| Compound | Case | Method | Result |
|---|---|---|---|
| aqueous [Au(C3H3O4)(OH)(H2O)2]⁺ | square planar, singlet, ligand bound by 1 carboxyl O, protonated at carboxyl O; ligand, in any protonation state: malonate | B3LYP-D4/C-PCM with no outer waters | d(O–H) of the most positively charged hydrogen 0.978 angstrom; ZPVE 346.0 kJ/mol; co-ordination number of the gold centre 4 |
| [CoCl3(H2O)3]− in water | distorted octahedral, quartet | B3LYP-D4/C-PCM with no outer waters | d(O–H) of the most positively charged hydrogen 0.972 angstrom; ZPVE 197.4 kJ/mol; co-ordination number of the cobalt centre 6 |
| [Fe(NH3)(H2O)5]³⁺ complex in water | octahedral, sextet | B3LYP-D4/C-PCM with no outer waters | d(O–H) of the most positively charged hydrogen 0.974 angstrom; ZPVE 424.4 kJ/mol; co-ordination number of the iron centre 6 |
| [Mn(NH3)3(H2O)3]³⁺ complex in water | octahedral, quintet | B3LYP-D4/C-PCM with no outer waters | d(O–H) of the most positively charged hydrogen 0.974 angstrom; ZPVE 501.6 kJ/mol; co-ordination number of the manganese centre 6 |